bare Pd(111), surface Pd atom (bonded to 9 Pd, and to 2 C of the adsorbate; 0.2 Å above the adsorbate-free surface's top heavy atom) beside intact adsorbed hexafluoroacetylacetone (enol), coverage 0.95 per nm² by PBEsol ΔSCF on r²SCAN+rVV10 geometries (remark: its lab check passed, but had no case like this) => EB(Pd 3d5/2) (EF = 0, calibrated to one experimental line) 335.81 eV, Pd 3d5/2 BE shift from the substrate signal 0.72 eV